Calculated properties

| crystal | space group | case | method | remark | result |
|---|---|---|---|---|---|
| reaction W(CH3)* + H* → W* + CH4* on W(110) | - | - | harmonic transition-state theory on RPBE//rev-vdW-DF2 | only an estimate, as no saddle converged | log10 of the forward rate constant in s⁻¹ (200 °C, per site at unit coverages) 2.8; log10 of the forward rate constant in s⁻¹ (300 °C, per site at unit coverages) 4.5; log10 of the forward rate constant in s⁻¹ (400 °C, per site at unit coverages) 5.7; log10 of the backward rate constant in s⁻¹ (300 °C, per site at unit coverages) 7.3 |
| amorphous oxide with a metal composition of In:Ga:Zn = 10:1:1 | - | H atom (of a hydroxyl; nearest O at 1.033 and 1.49 Å; its O has Ga at 1.99 Å (which has 5 O), In at 2.23 Å (4 O), In at 2.33 Å (6 O)) at an O vacancy holding two H (charge +2; as one H on metal and a hydroxyl; the missing O was bonded to 3 In and 1 Zn; nearest metals In at 1.9 Å, In at 2.3 Å, Zn at 2.6 Å, In at 2.8 Å and In at 3.4 Å) | r2SCAN | such values missed their lab check, which had only other elements; a learned potential made the glass | quadrupole coupling C_Q of ²H 0.127 MHz; field-gradient asymmetry η 0.04 |
| antipolar orthorhombic (Pbca) Hf0.5Zr0.5O2 with Sb on 12.5% of the cation sites and compensating vacancies on 3.12% of the O sites | - | stress-free, one quasi-random Hf14Zr14Sb4O62 cell | r2SCAN+rVV10 | - | effective coordination number of O 3.3; mean bond length of O 2.138 Å |
| Ir | Fm-3m | - | r2SCAN | - | lattice constant a 3.843 Å |